Computed values

WC gives Fe8Co7Ni (space group P4/mmm) (+1% biaxial strain in the (001) plane, other dimensions held) a net magnetization of 2.25 μ_B/atom.
revPBE predicts that BaPbZr2O6 (space group P4/mmm) (-1.5% uniaxial strain along [110]) has a ΔE vs. the undeformed cell of 2.219 meV atom⁻¹ and a σ_uniaxial (tensile > 0) of -3.088 GPa.
PBEsol gives TiTaGeSi₃ (space group C2, #5) (on the lattice of TiVGeSi3) an electronic DOS in a window of about ±0.2 eV centered on the Fermi energy of 0.241 states/eV per atom.
PBE predicts that PdCoOS (space group R3m) (remark: doubtful) has an electronic DOS in a window of about ±0.2 eV centered on the Fermi energy of 0.365 states/eV per atom.